| formula | space group | theory | result |
|---|---|---|---|
| copper ruthenium oxide (Cu2RuO5) | C2/m | DFT-HSE06 | calculated smallest valence-to-conduction band separation at the same k-point 1.82 eV |
| La3Cu2Ag4 intermetallic | C2/m | DFT-r2SCAN | unscreened Drude plasma frequency ħω_p 4.53 eV; minimum unscreened plasma energy over polarizations 3.80 eV; lowest plasmon frequency 10.81 eV; plasmonic FOM (−Re ε/Im ε) at 633 nm 1.3; fraction of incident sunlight absorbed by an opaque specimen 32 %; visible light transmittance of a 10 nm film 45 % |
| potassium tantalum vanadium oxide (KTaV2O8) | Pnma | DFT-r2SCAN | absolute value of eQV_zz/h at the tantalum nucleus 328 MHz; maximum tantalum nuclear quadrupole resonance (NQR) frequency 65.7 MHz |
| Y3VPt12 | P4/mmm | DFT-r2SCAN | magnetic moment per atom 0.05 μ_B/atom |
| vanadium molybdenum telluride (V2MoTe6) | C2/m | r2SCAN+rVV10 | 44 component of the elastic stiffness tensor in Voigt notation 28.4 GPa; 55 component of the elastic stiffness tensor in Voigt notation 22.3 GPa; 66 component of the elastic stiffness tensor in Voigt notation 21.2 GPa; 15 component of the elastic stiffness tensor in Voigt notation 8.2 GPa; 25 component of the elastic stiffness tensor in Voigt notation 2.4 GPa; 35 component of the elastic stiffness tensor in Voigt notation 15.0 GPa |
| thallium gallium uranium bromide (TlGa2UBr8) | P2/m | r2SCAN+rVV10 | magnetic moment per atom 0.00 μ_B/atom |
| KBiZn4O7 | P63mc | DFT-r2SCAN | enthalpy of formation -1.52 eV per atom |
| Mg6InSn intermetallic | P4/mmm | DFT-r2SCAN | real part of the dielectric constant at a wavelength of 633 nm -26; optical dielectric constant (imaginary part, 633 nm) 32 |